Simulation summary

1. Ti3RuNiCu (P4mm): DFT (PBEsol) cell volume per atom 14 Å³ per atom
2. Sr2MnSnO6 (I4/m), -1.2% biaxial strain in the (001) plane: HSE06 hybrid DFT maximum local spin moment 2.711 μ_B, energy difference ΔE with respect to the unstrained lattice 3.612 meV atom⁻¹, average of the two in-plane principal stresses (tension taken as positive) -4.070 GPa